| crystal | system | theory | electron affinity (EA) [eV] |
|---|---|---|---|
| chalcopyrite copper aluminum disulfide | (110) face, 3.8 Å film | PBE | 3.32 |